gaseous CoF(iPr-amd), name: (N,N'-diisopropylacetamidinato)fluorocobalt by G0W0@ωB97X-D3(BJ)//ωB97X-D3(BJ) (remark: not checked against measurements) -> binding energy of occupied level 19, counted from the highest, with levels of like energy grouped 12.7 eV, binding energy of occupied level 20, counted from the highest, with levels of like energy grouped 12.8 eV, binding energy of occupied level 21, counted from the highest, with levels of like energy grouped 13.0 eV, binding energy of occupied level 22, counted from the highest, with levels of like energy grouped 13.0 eV, binding energy of occupied level 23, counted from the highest, with levels of like energy grouped 13.1 eV, binding energy of occupied level 24, counted from the highest, with levels of like energy grouped 13.3 eV